Calculated properties

formula	symmetry	case	theory	remark	result	expt.
Ni4 Pt1	I4/m	+0.8% biaxial strain parallel to (001)	MEAM (force field)	-	volume per atom 11.8 Å^3/atom	-
RuB	P-6m2	+1.6% uniaxial strain along [11-20]	DFT-r2SCAN	-	electronic density of states near the Fermi level (within about 0.2 eV) 0.273 states/eV per atom; average electron speed at the Fermi level 6.807 10⁵ m/s; elastic strain energy 3.573 meV atom⁻¹; axial stress under uniaxial loading (tensile positive) 7.095 GPa	-
Ca2HfO4	I4/mmm	-	B3PW91	-	volume per atom 14.1 Å^3/atom	-
Mo1 N2 Y1	R-3m	-	DFT-r2SCAN	-	computed band gap 0.00 eV	-
silicon dioxide	Pnma	-	DFT-r2SCAN	-	crystal density 3.953 g/cc; nearest-neighbor distance averaged over all atoms 1.764 Å; unit-cell parameter a 8.668 Å; b-axis lattice constant 2.674 Å; cell parameter along the c axis 4.356 Å; avg. NN distance at the Si site (7 neighbors) 1.910 Å	SiO2 (phase not stated): density = 2.65 g/cm³ (crystalline)
C1 S14	R-3m	at 6 GPa	DFT (LDA)	without LO-TO splitting	highest-frequency Γ mode without LO–TO splitting 1541 cm⁻¹	-
MgGaAlSe2STe	P1	-	SG4	doubtful: it includes the strain energy of another functional's geometry	formation energy from the elements -0.73 eV per atom	-
Au1 Ge1 In1 S2 Se2	C2	uniaxially strained by -0.8% along [100]	mTASK	doubtful	hole effective mass mh* harmonically averaged over directions 1.549 m₀	-
F6 Mg1 Zn2	P-31m	-	DFT-PBEsol	-	static dielectric constant κ 7.1	-
C4H12Cl2CoN20	P4nc	at 4 GPa	vdW-DF	doubtful	hole effective mass mh* harmonically averaged over directions 1.301 m₀	-
Sr3Bi2Se4Te2	R-3m	on the lattice of Sr3Bi2S4Te2	SevenNet-l3i5+D3(BJ) (machine-learned potential)	-	arithmetic mean of the Voigt and Reuss shear moduli 22.63 GPa; VRH Young's modulus 60.60 GPa; C11 90.94 GPa; C12 39.39 GPa; C13 54.71 GPa; C33 86.67 GPa	-
PtPdSb4	P4/mmm	-	OFR2	-	electronic density of states near the Fermi level (within about 0.4 eV) 0.336 states/eV per atom	-
N1 O1 Y8	C2	+3% biaxial strain parallel to (010)	DFT-r2SCAN	-	longest N–X distance (X = first-shell neighbor) 2.202 Å; strain component in the direction normal to (010) -3.580 %	-
Al1 Ga1 Te2	Cm	-1.5% biaxial strain parallel to (001)	rVV10	doubtful	conduction-band effective mass 0.25 m₀	-
Al4 In1 N5	Imm2	-	N12	-	formation energy from the elements -0.92 eV per atom	-
Cl2 F1 Sn1	I4/mmm	at 6 GPa	DFT-r2SCAN	-	computed minimum direct band gap 1.832 eV	-
Li2PbF6	P-31m	-	BLYP	-	conduction-band effective mass 0.87 m₀	-
C1 Ge6 Pb3	R3m	-	DFT-r2SCAN	doubtful: it includes the strain energy of another functional's geometry	formation energy from the elements 0.48 eV per atom	-
Zr12In2SnBi	Fm-3	-	PET-MAD-S 1.6 (machine-learned potential)	-	arithmetic mean of the Voigt and Reuss shear moduli 47.13 GPa; VRH Young's modulus 121.0 GPa; C11 169.8 GPa; C12 55.44 GPa; C44 41.41 GPa; VRH Poisson's ratio 0.284	-
As4 Ca1 Ir4 La1	P4/mmm	+4.5% biaxial strain parallel to (001)	PET-MAD-S 1.6 (machine-learned potential)	-	volume per atom 19.3 Å^3/atom	-
chromium disulfide	Pa-3	-	DFT (LDA)	-	electronic density of states near the Fermi level (within about 0.4 eV) 0.354 states/eV per atom; DOS spin polarization near EF -76.24 %; largest local spin magnetic moment μ_spin 2.126 μB	-
Be1 S1 Se2 Zn2	Imm2	-	LMBJ	-	conduction-band effective mass 0.27 m₀	-
Cr1 N3 Nb1 V1	I4mm	-	SevenNet-0 (machine-learned potential)	doubtful: it relaxed to a cell whose proportions differ from the given one's by over 8%	C44 36.60 GPa; VRH Poisson's ratio 0.382; longitudinal sound speed in the polycrystalline material 7.347 km s⁻¹; speed of sound (shear waves, polycrystal) 3.209 km s⁻¹; Debye characteristic temperature from elastic data 504.9 K	-
Hf1 O8 V3	C2/m	-	DFT-r2SCAN	-	magnetic moment per atom 0.25 μB per atom	-
Na1 O4 Sb1 Tl2	I-4	-	DFT-PBEsol	-	crystal density 6.540 g/cc; nearest-neighbor distance averaged over all atoms 2.151 Å; unit-cell parameter a 5.801 Å; cell parameter along the c axis 9.317 Å; avg. NN distance at the Tl site (4 neighbors) 2.698 Å	-
Sc2SeTe2	R-3m	+0.8% biaxial strain in the (0001) plane	rVV10	-	volume per atom 28.4 Å^3/atom	-
Co1 Ni1 Rh1 Ru1	Cmm2	-	PET-OMat-S (machine-learned potential)	-	min. optical phonon freq. at Γ (imag. as negative) -162.4 cm⁻¹	-
LiFeI4	P2/m	spins alternating (100) planes	vdW-DF-cx	doubtful: a label or description may not fit the structure that was computed	magnetic moment per atom 0.00 μB per atom	-
Cr1 O6 W1	-	atomically thin sheet, constrained to the WMoO6 lattice	LDA+U	doubtful	ionisation energy 9.11 eV	-
Cu4 Mo1 Pt5	P4/mmm	-	SOGGA	doubtful: it includes the strain energy of another functional's geometry	formation energy from the elements -0.18 eV per atom	-
Sc2 Se2 Te1	Immm	-1% biaxial strain parallel to (001)	DFT-r2SCAN	-	volume per atom 26.7 Å^3/atom	-
CaSiCl6	Fm-3m	-	DFT-r2SCAN	-	volume per atom 30.1 Å^3/atom	-